Computed values

Q: What does r²SCAN+rVV10 give for the Zr2TlC MAX phase (10-11) surface?
A: The γ_surf is 2.15 J m-2.

Task: estimate the r²SCAN+rVV10 result for Be2(BO3)(OH) (P2_1, monoclinic).
Answer: calculated density 2.40 g/cm^3, decomposition energy (negative if stable) 16 meV/atom and E_coh 6.03 eV atom⁻¹
Experiment gives Be2(BO3)(OH) (hambergite, Pbca) a density of 2.35 g/cm³ (specific gravity).

Q: What does r²SCAN+rVV10 give for LaCrSe3 (Pnma, orthorhombic)?
A: The net magnetic moment μ is 0.00 μB/atom.

Task: estimate the PBEsol result for AlSb/InSb (cation first, ε = −1% in InSb).
Answer: barrier layer strain (absolute value) 4.80 %

Task: estimate the r²SCAN+rVV10 result for CsIr2Sb2 (I4/mmm, tetragonal).
Answer: cell volume per atom 27.3 Å3/atom

Q: What does VASP (PBE, half hole) give for H3CO–Si–O–Si(CH2)–NH2 dimers?
A: The O 1s XPS peak shift is 0.26 eV and the right-atom Si 2p core level shift is 1.47 eV.

Q: What does r²SCAN give for BaLaAl4H (P3m1, trigonal)?
A: The formation enthalpy is -0.42 eV atom⁻¹.

Task: estimate the r²SCAN+rVV10 result for RbLuSe2 (R-3m, rhombohedral).
Answer: formation enthalpy -1.97 eV atom⁻¹

Task: estimate the PBE result for the (10-12) surface of BaCuAs (P63/mmc).
Answer: γ_surf 0.55 J m-2

Q: What does our DFT code (r²SCAN) give for +2%-strained 3C-SiC(111) with 66.7% F and 33.3% Cl coverage on its Si face?
A: The ionization potential (IP) is 7.66 eV.

Task: estimate the VASP (PBE) result for Ag grown at 270 K and 0.001 ML/s on Ag(100) under a strain of +2%.
Answer: step-down diffusion barrier 0.600 eV, log₁₀ of the surface density of islands in 1/cm² 11.70, relative exposed seed area (1 ML deposited) 27.7 % and fraction of atoms incorporated into the seed layer by exchange 0.0 %

Task: estimate the r²SCAN+rVV10 result for Zn4In3Al5Se16 (P-4, tetragonal).
Answer: formation enthalpy -0.88 eV atom⁻¹